Q: What does DFT (LDA) give for Ge2Sb2Se2Te3 [Cm]?
A: The atomic volume is 28 Å³ per atom.

Task: estimate the PET-OMat-S (machine-learned potential) result for the Y<sub>Sc</sub><sup>0</sup> defect in YScO<sub>3</sub> (yttrium orthoscandate) [R3c] (30-atom host supercell, chemical potentials taken from the elemental phases).
Answer: E<sub>form</sub> 0.2 eV

Q: What does DFT-r2SCAN give for the (11-20) surface of Co2NiSi6 [P-3m1] (5.6 Å film)?
A: The surface energy per unit area is 1.9 J m⁻².

Q: What does PET-OMAD-S (machine-learned potential) give for the (010) InSn surface [C2/m] (film thickness 10.2 Å) (remark: doubtful)?
A: The surface energy per unit area is 0.5 J m⁻².

Task: estimate the DFT-PBE result for a neutral Cu interstitial in Sc2CO [P-6m2] (32-atom cell).
Answer: average DOS within approximately ±0.4 eV of the Fermi level 0.108 states/eV per atom

Q: What does DFT (LDA) give for C substituting for N (site 3 of 4) in YInN2 [Cmmm] (6.25% C)?
A: The net spin magnetic moment per cell is 0.931 μB and the largest atomic spin magnetic moment is 0.273 μB.

Q: What does PET-MAD-S 1.6 (machine-learned potential) give for ordered Ge<sub>1.5</sub>Sn<sub>1.5</sub>N<sub>4</sub> [P-6]?
A: The atomic volume is 14 Å³ per atom.

Q: What does SCAN give for Si2GeC [P-4m2] (remark: doubtful: the cell and its end members may not have kept one structure)?
A: The mixing enthalpy with respect to F-43m SiGe and F-43m SiC is 446.5 meV/atom.

Q: What does PBE+D3(BJ) give for Sn3S5Se [P3m1]?
A: The modulus of rigidity (Hill average) is 22.51 GPa, the Hill-averaged Young's modulus is 55.68 GPa, the elastic constant C<sub>11</sub> is 121.8 GPa and the elastic constant C<sub>12</sub> is 32.29 GPa.

Task: estimate the DFT-PBE result for the (101) L10 MnGa surface [P4/mmm] (film thickness 10.9 Å).
Answer: magnetic moment per atom 1.3 μB per atom

Task: estimate the DFT-r2SCAN result for the V<sub>Mo</sub><sup>0</sup> defect (site 2 of 2) in CaPbMo<sub>2</sub>O<sub>8</sub> [I-4] (supercell of 24 atoms).
Answer: average outward displacement of the defect's nearest neighbors 0.484 Å and largest displacement of a host atom 0.711 Å

Task: estimate the HSE06@PBE result for the (11-20) surface of AlInO3 [R3c] (10.3 Å film).
Answer: computed smallest direct gap 3.374 eV

Task: estimate the PBE+D3(BJ) result for rhombohedral Bi₂SSeTe [R3m, No. 160] (remark: doubtful: the gap is so narrow that the bands may be inverted).
Answer: hole effective mass (harmonic mean over directions) 0.170 m_e

Task: estimate the DFT-PBEsol result for the (100) In<sub>2</sub>GaAs<sub>3</sub> surface [Imm2] (film thickness 6.3 Å).
Answer: surface energy per unit area 0.6 J m⁻²

Q: What does DFT-PBE give for the (010) surface of TaNbCN [Cm] (9.0 Å film)?
A: The mean NN distance is 2.148 Å, the film thickness t from the outermost nuclear positions is 7.325 Å and the shortest nearest-neighbor distance is 2.014 Å.

Q: What does DFT-PBEsol give for Sb<sub>2</sub>Ga<sub>2</sub>YN<sub>5</sub> [I-4m2]?
A: The atomic volume is 15 Å³ per atom.

Task: estimate the PBE+D3 result for the Ga<sub>Si</sub> defect (site 3 of 3) in SiO<sub>2</sub> (silicon(IV) oxide) [C2] (substitution level 1/8).
Answer: net spin magnetic moment per cell 1 μB and largest atomic spin magnetic moment 0.173 μB

Q: What does PBE+D3(BJ) give for an atomically thin sheet of BiSbSeTe<sub>2</sub> [P2<sub>1</sub>/m] (1L nanosheet)?
A: The IP is 5.3 eV.

Task: estimate the DFT-PBEsol result for CoNiGeSi [Pmc2<sub>1</sub>].
Answer: atomic volume 12 Å³ per atom

Task: estimate the rVV10 result for AlBN2 [P-6m2] (remark: doubtful).
Answer: c 6.590 Å

Q: What does HSE03 give for P substituting for Si in 3C-SiC [F-43m] (1 in 27)?
A: The computed max. energy gap near E<sub>F</sub> is 1.957 eV and the computed occupied-unoccupied gap is 0.000 eV.
Experiment gives undoped SiC (beta, F-43m) a band gap of 2.4 eV.

Task: estimate the DFT-PBEsol result for an atomically thin sheet of rhombohedral chromic bromide (1L nanosheet).
Answer: largest atomic spin magnetic moment 2.766 μB

Q: What does DFT-PBE give for the (110) surface of LiAg2Ge [Fm-3m] (4.5 Å film)?
A: The surface energy per unit area is 0.6 J m⁻².

Task: estimate the DFT-PBE result for the O<sub>i</sub><sup>0</sup> defect in TiWN [P3m1] (supercell of 27 atoms).
Answer: largest displacement of a host atom 0.188 Å

Task: estimate the HSE06@PBE result for the (001) NaCl-type magnesium selenide surface (film thickness 10.9 Å).
Answer: computed smallest direct gap 3.272 eV
As measured, bulk MgSe (zincblende, F-43m) has a band gap of 4.0 eV.

Task: estimate the DFT-PBEsol result for the Cd<sub>Te</sub><sup>0</sup> defect in ordered CdSe<sub>0.5</sub>Te<sub>0.5</sub> [P-4m2] (32-atom host supercell, chemical potentials taken from the elemental phases).
Answer: E<sub>form</sub> 2.3 eV

Q: What does DFT (LDA) give for the (110) CoPt<sub>3</sub>Ni<sub>2</sub> surface [P4/mmm] (film thickness 7.5 Å) (remark: doubtful: it includes the strain energy of another functional's geometry)?
A: The surface energy per unit area is 2.9 J m⁻².

Task: estimate the HSE06@PBE result for Cd2SeS [P-4m2].
Answer: computed max. energy gap near E<sub>F</sub> 1.713 eV and computed occupied-unoccupied gap 1.713 eV

Q: What does PET-OMat-S (machine-learned potential) give for GaAlS3 [R3c]?
A: The heat of formation is -0.7 eV per atom.

Q: What does DFT-PBEsol give for the (010) surface plane of SnS (stannous sulfide) [Pnma] (film thickness 4.0 Å)?
A: The IP is 5.2 eV.
Experimentally, SnS (Pnma) has an ionisation energy of 4.71 eV (single crystal, 300 K, XPS).

Q: What does CHGNet 0.3.0 (machine-learned potential) give for the (11-20) L11 NiCu surface [R-3m] (film thickness 3.7 Å)?
A: The surface energy per unit area is 1.7 J m⁻².

Q: What does DFT-PBE give for TaNb<sub>2</sub>C<sub>3</sub> [Immm]?
A: The heat of formation is -0.6 eV per atom.